MgAuAs (magnesium gold arsenide) [P6₃/mmc]; HSE06; computed band gap Eg: 0.0 eV
LaCuSe₃ (lanthanum copper selenide) [R3̄c]; HSE06; computed band gap Eg: 0.0 eV
Fe-Co-Pt compound FeCo₃Pt₃ [Cm], in the FeCo₃Ni₃ lattice; r²SCAN; computed band gap Eg: 0.0 eV
Hf3NiO [Cmcm]; HISS; computed band gap Eg: 0.0 eV
ordered Sn₀.₅Si₀.₅Sb₀.₂₅P₀.₂₅As₀.₅ [C2]; HSE06; computed band gap Eg: 0.0 eV
C₄H₇I₂NSe₂ [Cc], in the C₄H₇I₂NS₂ lattice; DD-r²SCANH+SOC; computed band gap Eg: 3.7 eV
MnPtSSe₃ [Pm], two-up, one-down spin sequence; r²SCAN+rVV10; computed band gap Eg: 0.0 eV
C₄H₁₀Te [P1]; DD-r²SCANH; computed band gap Eg: 4.9 eV